First-principles data

Compound & Case & Functional & Remark & ΔE vs. bulk α phase (R-3c) + free H2O at 0 K [meV per cation] \\
\hline
isolated slab of 12 cation layers cleaved from bulk α-Al2O3 (corundum, R-3c) along the (10-10) plane & indexed with a = 4.8 Å, b = 4.8 Å, c = 13.0 Å, coverage of 6 H2O per 62 Å² on each surface & r2SCAN on r2SCAN+rVV10 geometries & not checked against measurements & -52.6 \\